Calculated properties

Ir(CH2CHCH2)(CO)3* + H* → Ir(CO)3* + CH3CHCH2* on Ir(211) (5.5 H/nm² precoverage) (1.82 nm² cell) was studied in harmonic transition-state theory on rev-vdW-DF2 (remark: this method missed its lab check on clean surfaces' barriers; an adsorbed state may be short-lived; it may split as it lands; only an estimate, as no saddle converged; may be too fast, as any rise to the separated fragments isn't counted), where its log10 of the forward reaction rate per site in s⁻¹ at unit coverages and 200 °C equals 6.0, its log10 of the forward reaction rate per site in s⁻¹ at unit coverages and 300 °C equals 7.1 and its log10 of the forward reaction rate per site in s⁻¹ at unit coverages and 400 °C equals 7.9.
the reaction of adsorbed Rh(cod) with adsorbed O to give adsorbed Rh and adsorbed cyclo[CH(O)CH2CH2CHCHCH2CH2CH] on Rh(100) (cod: 1,5-cyclooctadiene) was studied in harmonic transition-state theory on optB88-vdW//rev-vdW-DF2 (remark: the same calculation in rev-vdW-DF2 missed its lab check on barriers; the saddle is only one stage's, and another may be higher; DFT didn't follow the whole path), where its log10 of the forward reaction rate per site in s⁻¹ at unit coverages and 200 °C equals -8.8, its log10 of the forward reaction rate per site in s⁻¹ at unit coverages and 300 °C equals -5.2, its log10 of the forward reaction rate per site in s⁻¹ at unit coverages and 400 °C equals -2.7 and its lg(k_rev/s⁻¹) at 300 °C, site-normalised, unit coverages equals 3.4.